{"formula": "monoclinic ordered Hf0.5Ti0.5GeO4", "sg": "Pm, no. 6", "case": "+1.6% [010] uniaxial strain", "xc": "DFT (PBE)", "remark": "doubtful", "harmonic average of the effective mass of holes over crystal directions [mₑ]": 3.693}
{"formula": "trigonal ScGaAlN3", "sg": "P3m1, no. 156", "case": "[1-100], [11-20] shear strain component = +5.4%", "xc": "GLLB-SC", "calculated smallest valence-to-conduction band gap at the same k-point [eV]": 3.236}